First-principles data

According to r²SCAN, a free-standing (11-20) slab, 0.68 nm thick, of Ru (ruthenium) (space group P63/mmc) (thickness: 5 atomic layers, adsorbate: N (ordered, top side only), coverage: 5 atoms/nm²) (remark: magnetic here, unlike the bulk, perhaps spuriously) has an adsorption height of N relative to the highest film atom of 0.39 Å and a minimum distance between adsorbed N and its nearest Ru neighbor of 1.95 Å.